First-principles data

According to rev-vdW-DF2, RuF5(ads) → RuF4(ads) + F(ads) on RuAl(100) (Al termination, Ru precoverage 22.3 nm⁻²) (1.07 nm² surface supercell) (remark: the layer has a lower arrangement that the search missed; counts from the reactant's rearranged layer; the layer is metastable; further bonds break past the saddle) has a ruthenium-fluorine distance in the activated complex (bond being broken) of 2.32 Å, a TS imaginary mode frequency with a frozen slab (absolute value) of 111 cm⁻¹, a net charge on the adsorbate at the saddle point (Bader partitioning) of -1.62 e and a ZPE correction to the forward barrier of -0.04 eV.